GaAl4N5 (I4/m, #87) by DFT (r2SCAN) -> calculated smallest direct gap 4.527 eV
Ga2AlAs2P (Cm, #8) by evGW0@PBEsol -> calculated band gap 1.92 eV
GaAl2N3 (P63mc, #186), (0001) biaxial strain, ε = +0.5% by SCAN+rVV10 -> volume 10.7 Å³/atom
CsCl-type MnPd, (001) biaxial strain, ε = +1.2% by hybrid DFT (HSE06) (remark: not the ground state) -> calculated band gap 0.00 eV; vs experiment: unstrained MnPd (P4/mmm): band gap 0 eV (metallic, no gap)
WO3 (P21/c, #14), +1.2% shear, axes [001] and [010] by hybrid DFT (HSE06) (remark: doubtful) -> energy relative to the unstrained cell 0.405 meV/atom, shear stress 0.763 GPa
In3Al2AsSb4 (R3m) by SevenNet-l3i5 (machine-learned potential) (remark: without LO-TO splitting) -> top optical phonon 318 cm-1
Sr3Ca5N4F4 (Cm, #8) by DFT (LDA) -> mean electron mass 0.42 m_e
MoO3 (P63), -1.2% biaxial strain in the (10-10) plane by HSE06+BSE -> binding energy of the lowest direct exciton 0.587 eV, energy of the lowest bright exciton 3.351 eV, refractive index at 589 nm with excitons 2.643; vs experiment: unstrained MoO3 (Pnma): refractive index 2.3
Sr2SnI6 (C2/m, #12), (001) biaxial strain, ε = +3% by rVV10 -> calculated band gap 2.18 eV
Al5N2As3 (Imm2, #44), constrained to the Ga5N2As3 lattice by DFT-PBEsol -> lowest optical phonon at the zone centre (negative if imaginary) 87.21 cm⁻¹
WNbCu3Al3 (P4mm, #99) by r²SCAN+rVV10+SOC -> volume 14.1 Å³/atom
InOF (P21/c, #14) by DFT (r2SCAN) -> mean electronic relative permittivity 3.515, long-wavelength refractive index (mean over directions) 1.875
Ag2Al2STeSe2 (C2) by vdW-DF-cx -> calculated band gap 1.25 eV
LuTaN2O (Pmc21) by DFT (r2SCAN) -> calculated smallest direct gap 2.420 eV
Be4IrTl (F-43m) by MS2 -> density of states within about 0.2 eV of the Fermi level 0.186 states/eV per atom
Sr2CAs2ClBr (Cm) by rSCAN -> calculated band gap 1.46 eV